DFT results

Crystal & Space group & Functional & Calculated smallest direct gap [eV] \\
\hline
AlGa3AsSb3 & Pmm2 & PBE0 & 1.535 \\